Calculated properties

Within rev-vdW-DF2//r2SCAN+rVV10, the reaction Ge2H6(g) → Ge2H5* + H* (dissociative adsorption) at two neighbouring atoms of a step's edge (bare Si and bare Si) on H-covered Si(001)-(2×1) with unrebonded SB step edges, apart from the reacting sites (4.73 nm² supercell) (remark: r2SCAN+rVV10 missed its lab check on barriers; a barrierless path may exist; a spin crossing wasn't calculated) is found to have an activation barrier (from the adsorbed state) of 0.07 eV, a transition-state energy (relative to the separated reactants) of -0.47 eV, a reverse barrier of 2.14 eV and an overall barrier (largest rise from any state to a later one) of 0.07 eV.